First-principles data

formula & case & method & remark & Hf 4f7/2 relative binding energy (substrate line set to zero) [eV] \\
\hline
clean (-111)-oriented monoclinic HfO2 surface & surface Hf atom (bonded to 6 O, and to S of the adsorbate; 1.1 Å below the adsorbate-free surface's top heavy atom) beside intact adsorbed MeSH, 0.76 nm⁻² coverage & PBEsol ΔSCF on r2SCAN+rVV10 geometries & its lab check passed, but had no case like this; at best metastable, as a reacted form is lower; less sure for a transition metal in a compound & 0.14 \\